First-principles data

With transition-state theory on HSE06-D3(BJ)//r2SCAN+rVV10, we obtain for the reaction Ta-O-H* + GaMe3 → Ta-O-GaMe2* + CH4 (next cycle's ligand exchange; following O-H* + TaCl5 → O-TaCl4* + HCl and then O-TaCl4* + H2O → O-TaCl3(OH)* + HCl and then O-TaCl3(OH)* + H2O → O-TaCl2(OH)2* + HCl and then O-TaCl2(OH)2* + H2O → O-TaCl(OH)3* + HCl and then O-TaCl(OH)3* + H2O → O-Ta(OH)4* + HCl; the grafted Ta is bonded to one O and one OH of the surface) on α-cristobalite SiO2(101) with a single-silanol density of 4.9 nm⁻² (A_cell = 1.63 nm²) (remark: r2SCAN+rVV10 missed its lab check on barriers; other bonds change too) a log_10 r for barrier crossing from the gas phase (r in s⁻¹ per unoccupied site, p = 1 Torr, T = 100 °C) of 2.5, a log_10 r for barrier crossing from the gas phase (r in s⁻¹ per unoccupied site, p = 1 Torr, T = 200 °C) of 1.9, a log_10 r for barrier crossing from the gas phase (r in s⁻¹ per unoccupied site, p = 1 Torr, T = 300 °C) of 1.5, a log_10 r for barrier crossing from the gas phase (r in s⁻¹ per unoccupied site, p = 1 Torr, T = 400 °C) of 1.2, a log_10 k(100 °C) for barrier crossing by the adsorbed reactant (k in s⁻¹) of 3.0 and a log_10 k(200 °C) for barrier crossing by the adsorbed reactant (k in s⁻¹) of 5.0.